Calculated properties

Task: estimate the r2SCAN ΔSCF on r2SCAN+rVV10 geometries result for a surface O atom (bonded to H and 2 Al, and to Zr of the adsorbate; level with the adsorbate-free surface's top heavy atom) beside the adsorbed product of the step O-H* + O-Zr(C5H5)(NMe2)2* → (O)2Zr(C5H5)(NMe2)* + HNMe2 (earlier: ZrCp(NMe2)3 binds at O-H and loses NMe2 as HNMe2) on hydroxyl-terminated α-Al2O3(0001) at a bridging OH coverage of 15.3 nm⁻² (coverage = 0.73/nm2) (remark: its lab check passed, but had no case like this; the product may have lower forms).
Answer: binding energy Eb of the oxygen 1s level with respect to the vacuum level of the surface without adsorbates (calibrated to one measured line) 536.15 eV, O 1s core-level shift with respect to the substrate line 1.91 eV, initial-state component of the O 1s binding energy shift with respect to the substrate line 1.48 eV and O 1s core-level shift from the substrate line (final-state part only) 0.43 eV

Task: estimate the r2SCAN result for an In atom (bonded to 6 O; 3.15 Å from the defect) at interstitial H (charge +1; as a hydroxyl; nearest metals In at 2.6 Å, Ga at 2.6 Å, In at 2.7 Å, In at 3.1 Å and In at 3.2 Å) in amorphous InGaZnO_x (In/Ga/Zn molar ratio 2/1/3) (remark: not checked against measurements; a learned potential made the glass; includes a lasting rearrangement of the glass; without the cell's charged background, about 0.2 eV higher per unit of positive charge; with the core hole its sign may differ).
Answer: initial-state chemical shift of the In 1s binding energy from its mean in the defect-free film -0.44 eV and initial-state chemical shift of the In 1s XPS binding energy from the same atom's defect-free value -0.06 eV

Q: What does HSE06 give for migration of the indium interstitial in zincblende BN (path: the lowest for long-range travel, charge +1) (remark: not checked against measurements)?
A: The ΔP_min, lowest principal value of the transition-state elastic dipole tensor less the orientational average of the ground-state one (P > 0 for expansion) is -22.5 eV, the middle principal value of the elastic dipole difference between the transition state and the orientational average of the ground state, positive for expansion is 5.4 eV and the largest principal value of the saddle-point elastic dipole tensor relative to the orientationally averaged ground-state dipole tensor (positive for lattice expansion) is 20.6 eV.

Q: What does RPBE on r2SCAN geometries give for lanthanum diffusing by the vacancy mechanism in Os (P63/mmc, #194) (substitutional on the Os site, paired with V_Os) (remark: not checked against measurements; may not be converged with the cell's size)?
A: The solute–vacancy binding energy (positive = attractive) is 2.50 eV.

Q: What does PBEsol on HSE06 geometries give for a complex of indium replacing hafnium and nitrogen replacing oxygen in baddeleyite-type HfO2 (charge +3, spin 1/2, on the O site with 3 Hf at a mean 2.08 Å, about C1 symmetry, nucleus: In with 6 O at 2.07 to 2.26 Å, part of the defect, 2.93 Å from the atom with the most spin)?
A: The NQCC of ¹¹⁵In is 135 MHz and the site spin magnetisation (Voronoi-cell integration) is 0.000 electrons.

Task: estimate the PBEsol on HSE06 geometries result for Co on Ti's site in anatase TiO2 (I41/amd) (charge +2, spin 3/2, about C1 symmetry, nucleus: Ti with 6 O at 1.86 to 2.32 Å, 3.13 Å from the atom with the most spin) (remark: a lower, rearranged state exists; another electronic state than HSE06's).
Answer: site spin magnetisation (Voronoi-cell integration) -0.012 electrons

Task: estimate the PBEsol on HSE06 geometries result for a Ga vacancy (charge -2; spin moment 1 μB; 4.2 Å into the GaN from the interface at the N face (000-1) of GaN; nearest its centre are N at 2.1 Å, N at 2.1 Å and N at 2.2 Å) in a stack of Al2O3/GaN(0001) interface (remark: atoms' shifts narrowly missed their lab check; one small model of the interface; the glass has partly ordered).
Answer: defect-induced initial-state N 1s binding-energy shift averaged over 2 atoms 2.1 Å from the defect center -1.77 eV, defect-induced N 1s BE shift without final-state effects (one atom 2.2 Å from the defect center, lower signed value of the 2 site types there) -1.89 eV, initial-state N 1s core-electron binding energy shift (ΔCEBE) induced by the defect on one atom lying 2.2 Å from its centre, the higher in value of 2 classes at that radius -0.78 eV, ground-state (initial-state) Ga 2p binding-energy shift due to the defect, averaged over 4 atoms 3.1 Å from the defect's centre, 3rd highest in value of the 3 sorts at that distance -0.95 eV, initial-state ΔBE of Ga 2p induced by the defect, mean of 2 atoms at 3.1 Å from the defect's centre, the 2nd most positive of 3 sorts at that distance -0.91 eV and defect-induced Ga 2p core-level binding energy shift (initial-state approximation, single atom at 3.1 Å from the defect centre, highest-valued of 3 groups there) -0.74 eV

Q: What does r2SCAN give for α-Ga2O3 (R-3c) with Ge/(Ge+Ga) = 3.12% (1.3×10²¹ cm⁻³) (periodically repeated neutral dopants, lattice constants fixed at the undoped r2SCAN values, no SOC) (remark: not checked against measurements)?
A: The penetration of the Fermi level into the conduction band of the impurity-free host with as many electrons in a uniform positive background is 1.284 eV.

Task: estimate the DD-PBE0 on HSE06 geometries result for a complex of sulfur replacing carbon and a carbon interstitial in 4H-SiC (4H polytype, charge +1, spin 1/2, on the hexagonal site of C, about C1 symmetry, nucleus: C with 1 C at 1.42 Å and 3 Si at 1.81 to 1.87 Å, 1.42 Å from the atom with the most spin).
Answer: isotropic ¹³C hyperfine coupling constant -6.79 MHz, anisotropic ¹³C HFC A_aniso (A∥ = A_iso + 2A_aniso) 8.52 MHz and site spin magnetisation (Voronoi-cell integration) 0.089 electrons

Q: What does r2SCAN give for an O atom (bonded to 2 In and 2 Zn; 2.55 Å from the defect) at interstitial H (charge -1; as a hydroxyl; nearest metals Ga at 2.4 Å, Zn at 2.5 Å, In at 2.6 Å, Zn at 2.8 Å and Zn at 2.8 Å) in amorphous InGaZnO_x (In/Ga/Zn molar ratio 1/3/2) (remark: not checked against measurements; a learned potential made the glass; metals trap two of the electrons, and in HSE06 such forms are almost never as stable as charge +1; without the cell's charged background, about 0.2 eV higher per unit of positive charge; with the core hole its sign may differ)?
A: The initial-state chemical shift of the O 1s binding energy from its mean in the defect-free film is -0.01 eV and the initial-state chemical shift of the O 1s XPS binding energy from the same atom's defect-free value is 0.18 eV.

Task: estimate the PBEsol on r2SCAN+rVV10 geometries result for a shorted capacitor of wurtzite Al0.86B0.14N (0001) between W(111) electrodes (8 cation planes thick, ordered alloy with zigzag chains of the rarer cation, bcc W strained to fit the film, abrupt single-domain model) (remark: the same calculation in r2SCAN+rVV10 missed its lab check; includes any change in the interface's bonding).
Answer: n-type Schottky barrier for P away from the electrode relative to P toward it 0.62 eV

Task: estimate the HSE06 on r2SCAN geometries result for a Zn atom (bonded to 5 O; 3.79 Å from the defect) at an O vacancy (charge +2; the missing O was bonded to 4 In; nearest metals In at 2.3 Å, In at 2.7 Å, In at 2.7 Å, In at 2.9 Å and In at 3.5 Å) in indium zinc oxide (amorphous, 5 In per 1 Zn) (remark: such values missed their lab check; a learned potential made the glass; includes a lasting rearrangement of the glass).
Answer: nuclear quadrupole coupling constant C_Q of ⁶⁷Zn -16.8 MHz

Task: estimate the ωB97X-D3(BJ) result for the transition state of the gas-phase ligand exchange SiBr4 + Al(N(CH3)2)3 → SiBr3N(CH3)2 + Al(N(CH3)2)2Br (S = 0 pathway).
Answer: interatomic distance R(Al-Br) of the incipient bond 2.70 angstrom and Al–Br Mayer bond order (forming bond) 0.32

Task: estimate the ωB97X-D3(BJ) result for gaseous Ge(hmds)(OH)⁻ (doublet, anion of: (bis(trimethylsilyl)amido)(hydroxo)germanium).
Answer: ZPE 6.582 eV

Q: What does CCSD(T) with measured sublimation enthalpies and rev-vdW-DF2's formation energy of the solid give for the reaction NiCp(NO)(g) + 6/5 SiH3Cl(g) → NiSi(s) + 4/5 CpH(g) + 1/5 SiCl2(g) + CO(g) + 4/5 HCl(g) + NH3(g)?
A: The enthalpy of reaction at 298 K is -2.45 eV.

Task: estimate the r2SCAN result for Ge migration by the vacancy mechanism in TaN (P-6m2) (on N's site, paired with a vacancy of N, rich limits set by the pure elements or spontaneous vacancies, ignoring other compounds) (remark: this method missed its lab check; may not be converged with the cell's size; diffusion in real samples may be far faster).
Answer: activation energy of diffusion with equilibrium vacancies, Ta-rich 6.71 eV and activation energy of diffusion with equilibrium vacancies, N-rich 9.36 eV

Task: estimate the r2SCAN+rVV10 result for antipolar orthorhombic (Pbca) Hf0.75Zr0.25O2 with Ge on 3.12% of the cation sites (stress-free, one quasi-random Hf23Zr8GeO64 cell) (remark: not checked against measurements).
Answer: E − E_Pca2_1 -6.3 meV per formula unit

Q: What does HSE06 give for a complex of aluminum replacing silicon and a hydrogen interstitial defect in zircon (ZrSiO4) (lowest formation energy configuration for each q) (remark: the supercell may bias an open shell's anisotropy; not checked against measurements)?
A: The min eig(Pij), elastic dipole tensor, q = +1, EF − E_VBM = 0 (positive for expansion) is 6.3 eV, the second-largest principal value of the elastic dipole tensor Pij at q = +1 with the Fermi level at the valence band edge (positive sign for expansion) is 7.6 eV and the largest elastic dipole eigenvalue at charge +1, Fermi energy at the valence-band maximum (positive if the lattice expands) is 14.1 eV.

Task: estimate the r2SCAN on r2SCAN+rVV10 geometries result for the reaction Si-CH3 + H2S → Si-SH + CH4 of one molecule with one Si-CH3 bond in methylated silica glass (SiCOH) with equal numbers of methyl groups and Si atoms (simulation cell Si22C22O33H66) (typical single bond (1.84 Å), attacked Si coordinated by O (1.62, 1.63, 1.63 Å) and C (1.84 Å), leaving C with 3 H and 1 Si neighbours at 111°, 111° and 111° to the bond) (remark: barely checked against measurements; the glass is a bond-switching model; probably about 0.2 eV too low, to judge by coupled cluster on molecules).
Answer: barrier height ΔE‡ relative to the infinitely separated molecule and glass 2.58 eV and energy barrier relative to the most stable pre-reaction complex at the bond 2.58 eV

Q: What does rev-vdW-DF2 give for an ordered monolayer of the phosphonic acid C11H26NO3P (R-PO(OH)2 → RPO3H* + H*, R = 11-aminoundecyl, H* on a surface anion) on uncoated rutile-phase SnO2(110) (coverage 2.33 molecules nm⁻², 1 per surface cell) (remark: this kind of calculation missed its lab check; sensitive to the slab's thickness; protons moved, so the layer isn't quite the equation's product)?
A: The monolayer thickness (top atom of the uncoated surface to top atom of the molecules, excluding H) is 8.2 angstrom.

Task: estimate the HSE06 on r2SCAN+rVV10 geometries result for GaN with dual cation substitution by Mg (25%) and Sn (25%) in the layered-hexagonal (h-BN-type) phase, layers held planar (zero stress, one Ga24Mg12Sn12N48 special quasirandom structure (SQS)) (remark: this method missed its lab check).
Answer: calculated band-gap energy (counting any defect levels) 1.41 eV

Task: estimate the r2SCAN on r2SCAN+rVV10 geometries result for a surface O atom (bonded to Si, and to Zr of the adsorbate; 0.2 Å below the adsorbate-free surface's top heavy atom) beside the adsorbed product of the step O-Zr(C5H5)(NMe2)2* + O3 → O-Zr(NMe2)2(C5H5O3)* (earlier: ZrCp(NMe2)3 binds at O-H and loses NMe2 as HNMe2) on α-cristobalite SiO2(101) slab with single (Q3) silanols at a coverage of 4.9 nm⁻² (coverage = 0.61/nm2) (remark: the product may have lower forms).
Answer: Bader charge on O in the ground state -1.50 e and Q_Bader of O (final state, incl. core-hole charge) -0.86 e

Task: estimate the RPBE//rev-vdW-DF2 result for the elementary step SiH3Cl* → SiH2Cl* + H* on the Si termination of TaSi2(10-12) at 6.5 nm⁻² I precoverage (A = 1.53 nm²) (remark: not checked against measurements; the surface itself rearranges; an adsorbed state may be short-lived; the search may have missed a lower arrangement of the layer).
Answer: surface reaction energy ΔE, each adsorbate in its own cell 1.79 eV

Task: estimate the B3LYP-D4/C-PCM result for the third intermediate in the aqueous cleavage of the Ge-O bond of Ge(OH)3-OSiH3 (a cluster model of SiGe's oxide) by water (2 further explicit waters, in pure water, associative path; at this point: adduct).
Answer: Ge(central)–O(leaving) bond length 2.148 angstrom

Q: What does PBE0-D3(BJ)//ωB97X-D3(BJ) give for the gas-phase ligand-exchange reaction Al(CH3)2Cl + SnCl4 → Al(CH3)Cl2 + Sn(CH3)Cl3 (remark: not checked against measurements)?
A: The enthalpy of reaction at 298 K is -87.5 kJ mol⁻¹.

Task: estimate the r2SCAN result for an In atom (bonded to 5 O; 3.86 Å from the defect) at interstitial H (charge -1; as H on metal; nearest metals Zn at 1.7 Å, In at 1.9 Å, Zn at 2.5 Å, Ga at 2.9 Å and In at 3.2 Å) in amorphous InGaZnO_x (In/Ga/Zn molar ratio 5/1/3) (remark: such values missed their lab check, which had only other elements; a learned potential made the glass; usually not the lowest form at this charge).
Answer: indium-115 quadrupolar coupling C_Q -274 MHz and asymmetry ηQ of the quadrupole coupling tensor 0.40

Q: What does rev-vdW-DF2 give for Si3H8* → SiH3SiH2SiH2* + H* on Cl-precovered Co/Si-terminated CoSi(100) (8.5 Cl/nm²) (A = 1.17 nm²) (remark: this method missed its lab check on clean surfaces' barriers; the surface itself rearranges; it may split as it lands; the layer rearranges into a higher form than its reference, and a lower one may exist)?
A: The intrinsic activation energy of the surface step, from the adsorbed reactant is 0.95 eV.

Q: What does HSE06 give for a regular Hf-O bond near the interface of HfO2 on GaAs(110) (1.8 Å into the amorphous HfO2 from interface 1, the upper (110) face of GaAs against HfO2, total charge 0, reaction: Hf-O + H2 → Hf-H + H-O) (remark: one path at one site in one model; not checked against measurements)?
A: The transition-state energy relative to the isolated neutral site and gas-phase H2 is 1.64 eV.

Q: What does LC-ωPBE-D3(BJ)/SMD//B3LYP-D4 give for the aqueous cleavage of the Si-C bond of Si(OH)2F-CH2SiH3 (a cluster model of SiC or SiCO) by F⁻ with NH4⁺ (1 M pre-complexed etchant, +3 explicit H2O, associative route) (remark: this method missed its lab check)?
A: The Gibbs energy change ΔG for forming the prereaction complex from the separated reactants at 25 °C is 8.9 kJ mol⁻¹, the free energy of the Si–F bond-forming transition state TS1 relative to the isolated reactants at 25 °C is 32.5 kJ mol⁻¹, the Gibbs free energy of the intermediate (adduct) relative to the separated reactants at 25 °C is 22.2 kJ mol⁻¹, the ΔG‡(TS2) with respect to the separated reactants for Si–C scission with H transfer at 25 °C is 165.5 kJ mol⁻¹ and the ΔG(separated reactants → product complex) at 25 °C is -69.8 kJ mol⁻¹.

Q: What does ωB97M-V//ωB97X-D3(BJ) give for the gas-phase ligand-exchange reaction GeH4 + SiCl4 → GeH3Cl + SiHCl3?
A: The Eckart tunneling coefficient of the highest-lying transition state at 100 °C is 1, the Eckart tunneling coefficient of the highest-lying transition state at 200 °C is 1, the Eckart tunneling coefficient of the highest-lying transition state at 300 °C is 1 and the Eckart tunneling coefficient of the highest-lying transition state at 400 °C is 1.

Q: What does RPBE give for Ga at the Ru(0001)/O-terminated α-quartz SiO2(0001) coincidence interface (0.82 nm² of interface per solute atom, surface cell ratio 13:4, relative rotation 13.9°, residual SiO2 strain -0.9% / -0.9%) (remark: the same calculation in r2SCAN missed its lab check; an idealized interface, with no sites tried inside the SiO2; the fracture surfaces are metastable; the bare oxygen-rich face may have a lower form)?
A: The Rice-Wang strengthening energy per solute atom (positive = strengthening, negative = embrittling), solute remaining on the Ru surface is -0.68 eV.

Q: What does r2SCAN-D4//ωB97X-D3(BJ) give for the gas-phase dissociation RhCp(vtms)(CO) → RhCp(vtms) + CO (vtms: vinyltrimethylsilane) (remark: not checked against measurements)?
A: The 0 K bond dissociation energy is 2.02 eV.